Ca-Ti co-doped wurtzite GaN with 16.7% Ca and 16.7% Ti on the cation sites, (0001) film at -2% biaxial strain, one quasi-random Ga32Ca8Ti8N48 cell, single domain by PBEsol (remark: the same calculation in r2SCAN+rVV10 missed its lab check) → piezoelectric strain coefficient d33,f of a clamped thin film, normal to the film plane 2.78 pm/V
HfO₂ (polar orthorhombic, No. 29) doped with Y and Ta on 6.25% and 6.25% of the cation sites respectively, (001) film at +2% biaxial strain, one quasi-random Hf28Y2Ta2O64 cell, single domain, axis 1 the long one and 3 along the polarization as counted from fluorite by LDA (remark: not checked against measurements) → piezoelectric strain coefficient d33,f of a clamped thin film, normal to the film plane -5.87 pm/V
Mg-Si co-doped wurtzite AlN with 16.7% Mg and 16.7% Si on the cation sites, (0001) film at +2% biaxial strain, one quasi-random Al32Mg8Si8N48 cell, single domain by LDA (remark: the same calculation in r2SCAN+rVV10 missed its lab check) → piezoelectric strain coefficient d33,f of a clamped thin film, normal to the film plane 7.26 pm/V
dysprosium-doped Hf₀.₅Zr₀.₅O₂ in the polar Pca2_1 phase, Dy on 18.8% of cation sites with compensating V_O on 4.69% of O sites, stress-free, one quasi-random Hf13Zr13Dy6O61 cell, single domain, axis 1 the long one and 3 along the polarization as counted from fluorite by PBEsol (remark: not checked against measurements; the polar phase is strongly distorted; a more distorted form of the stress-free polar phase is lower; functionals disagree widely) → thin-film piezoelectric coefficient d33,f along c, substrate-clamped -0.72 pm/V
Mg-Zr co-doped wurtzite AlN with 16.7% Mg and 16.7% Zr on the cation sites, (0001) film at +3% biaxial strain, one quasi-random Al32Mg8Zr8N48 cell, single domain by PBEsol (remark: the same calculation in r2SCAN+rVV10 missed its lab check) → piezoelectric strain coefficient d33,f of a clamped thin film, normal to the film plane 27.58 pm/V
gallium-doped ZrO₂ in the polar Pca2_1 phase, Ga on 6.25% of cation sites with compensating V_O on 1.56% of O sites, (111) film at +2% biaxial strain, one quasi-random Zr30Ga2O63 cell, single domain, axis 1 the long one and 3 along the polarization as counted from fluorite by PBEsol (remark: not checked against measurements) → piezoelectric strain coefficient d33,f of a clamped thin film, normal to the film plane 3.19 pm/V
Ca-Si co-doped wurtzite GaN with 8.33% Ca and 8.33% Si on the cation sites, (0001) film at +2% biaxial strain, one quasi-random Ga40Ca4Si4N48 cell, single domain by LDA (remark: the same calculation in r2SCAN+rVV10 missed its lab check) → piezoelectric strain coefficient d33,f of a clamped thin film, normal to the film plane 3.81 pm/V
Zn-Zr co-doped wurtzite AlN with 16.7% Zn and 16.7% Zr on the cation sites, (0001) film at -2% biaxial strain, one quasi-random Al32Zn8Zr8N48 cell, single domain by r²SCAN+rVV10 (remark: this method missed its lab check) → piezoelectric strain coefficient d33,f of a clamped thin film, normal to the film plane 5.04 pm/V